Compound  Symmetry  System  Functional  Theoretical minimum vertical band gap [eV]
GaIn2As2Sb (100) surface  I-4m2  8.6 Å film  DFT-r2SCAN  0.802